DFT results

Ba3Ir2Sn4 (C2/m) by DFT-r2SCAN -> Drude plasma frequency 2.42 eV, root-mean-square Fermi velocity 3.48 ×10⁵ m/s, ρλ 32.3 ×10⁻¹⁶ Ω m², smallest intraband plasma frequency 1.72 eV, maximum plasma frequency 2.90 eV, resistivity–mean free path product along the best axis 22.3 ×10⁻¹⁶ Ω m²
Sc3Bi (I4/mmm) by DFT-r2SCAN (remark: metallic, and in good metals electrons carry most of the heat) -> K/μ 1.65, longitudinal speed of sound 4.41 km s⁻¹, vt 2.56 km s⁻¹, average sound velocity 2.84 km s⁻¹, Debye temperature (ΘD) 293 K, theoretical minimum κL 0.64 W m-1 K-1